Computed values

Compound & Symmetry & measured & Theory & Remark & Heat of formation [eV/atom] \\
\hline
GaSc2AlO6 & R3 & - & PBE & doubtful: it includes the strain energy of another functional's geometry & -2.91 \\
ordered Sn$_{0.25}$Si$_{1.25}$Ge$_{0.5}$C & P3m1 & - & AM05 & doubtful: it includes the strain energy of another functional's geometry & 0.33 \\
Ag$_2$GeS$_3$ & Cmc2$_1$ & formation enthalpy -198 kJ/mol (298 K, EMF) & PET-MAD-S 1.6 (machine-learned potential) & - & -0.32 \\
ZrTiC & R3m & - & PET-OMAD-S (machine-learned potential) & - & -0.66 \\
ordered Sc$_{0.5}$Al$_{0.25}$Ga$_{0.25}$N & Cm & - & WC & doubtful: it includes the strain energy of another functional's geometry & -1.34 \\
ordered GaSe$_{0.875}$S$_{0.125}$ & Cm & - & PBE+D3(BJ) & - & -0.58 \\
cristobalite-type germania & P4$_1$2$_1$2 & GeO2 (phase not stated): formation enthalpy -538 kJ/mol (298 K) & SevenNet-l3i5+D3(BJ) (machine-learned potential) & - & -1.64 \\
TlInV$_2$O$_6$ & R3 & - & PBEsol & - & -1.63 \\
3R-CaSi2 & R-3m & CaSi2 (C12, R-3m): formation enthalpy -151 kJ/mol (298 K) & WC & doubtful: it includes the strain energy of another functional's geometry & -0.41 \\
TiSnSe$_4$ & P2/m & - & PBE+D3(BJ) & - & -0.68 \\
La$_3$In$_4$Ga & I4/mcm & - & PBEsol & - & -0.57 \\
ordered Sn$_{0.375}$Si$_{0.625}$ & P$\bar{4}$3m & - & PBEsol & - & 0.14 \\